Calculated properties

At the r2SCAN level, amorphous zinc gallium indium oxide (Ga/(Zn+Ga+In) = 0.32, In/(Zn+Ga+In) = 0.16) (remark: a learned potential made the glass) shows a DC dielectric constant of 13.0.
At the r2SCAN level, amorphous indium tin zinc oxide (Sn/(In+Sn+Zn) = 0.3, Zn/(In+Sn+Zn) = 0.07) (remark: a learned potential made the glass) shows a DC dielectric constant of 15.4.
At the r2SCAN level, amorphous gallium-indium-tellurium (30 at.% Ga, 10 at.% In and 60 at.% Te) (remark: a learned potential made the glass) shows a DC dielectric constant of 16.7.
At the r2SCAN level, amorphous In34Mg30Zn25Ga11 oxide (remark: a learned potential made the glass) shows a DC dielectric constant of 12.9.
According to r2SCAN, amorphous Ta₀.₆₁Si₀.₃₉O₂.₃ (remark: a learned potential made the glass) has a DC dielectric constant of 10.2.
According to r2SCAN, amorphous Sn60Ga21Al19 oxide (remark: a learned potential made the glass) has a DC dielectric constant of 13.6.
At the r2SCAN level, amorphous Ge12Sb12Se76 (remark: a learned potential made the glass) shows a DC dielectric constant of 12.0.
According to r2SCAN, amorphous Se₀.₄₉Ge₀.₂₇Sb₀.₂₄ (remark: a learned potential made the glass) has a DC dielectric constant of 24.3.
According to r2SCAN, amorphous Al47Hf36La17 oxide (remark: a learned potential made the glass) has a DC dielectric constant of 14.7.
At the r2SCAN level, amorphous In₀.₃₈Sn₀.₃₆Al₀.₂₆O₁.₆₈ (remark: a learned potential made the glass) shows a DC dielectric constant of 14.4.
According to r2SCAN, amorphous Si₀.₇₃La₀.₁₅B₀.₁₂O₁.₈₆ (remark: a learned potential made the glass) has a DC dielectric constant of 6.32.
At the r2SCAN level, amorphous Zr₀.₅₅La₀.₂₈Hf₀.₁₇O₁.₈₆ (remark: a learned potential made the glass) shows a DC dielectric constant of 22.6.